Simulation summary

r2SCAN meta-GGA gives MgHfPtZn (space group F-43m) an enthalpy of formation of -0.68 eV atom⁻¹. r2SCAN meta-GGA predicts that LiLu(CN2)2 (space group Pbcn) has an enthalpy of formation of -0.87 eV atom⁻¹.